Calculated properties

DFT-HSE06 predicts that Sr2Mg2SiGe (Ima2) (remark: doubtful: it includes the strain energy of another functional's geometry) has a relative energy E_rel (reference: P4mm ordering) of -0.084 meV per atom.

DFT-HSE06 gives LuScNb2Si2 (Ima2) (remark: doubtful: it includes the strain energy of another functional's geometry) a relative energy E_rel (reference: P4mm ordering) of -2.591 meV per atom.